Ag2InSnSb2 (Cm) by HSE06 hybrid DFT (remark: doubtful) => energy relative to the composition-weighted average of AgInSb and AgSnSb in their Ima2 forms -4.076 meV/atom